Calculated properties

Calculations on a (10-11)-oriented surface of Ta3AlC2 MAX phase with r2SCAN yield a γ_surf of 2.5 J/m².